Computed values

ordered Hg0.4Zn0.6Se [Cm], gallium substitutional on zinc (Ga_Zn) (site 1 of 3), substituted fraction x = 1/9 by HSE06 hybrid DFT (remark: doubtful: it includes the strain energy of another functional's geometry) => substitution energy 1.29 eV